Calculated properties

r²SCAN run on ordered ZnSe0.75S0.25 [#160], neutral Zn vacancy finished: vacancy-induced Δμ_tot = 0.00 μB